monoclinic Bi2O3 (#14)
functional: hybrid DFT (HSE06)
calculated band gap: 3.34 eV
experimental value: Bi2O3 (phase not stated): band gap 2.8 eV (300 K, direct)

monoclinic La4Pt5Au2 (#10)
functional: DFT (r2SCAN)
elastic constant C46: 3.9 GPa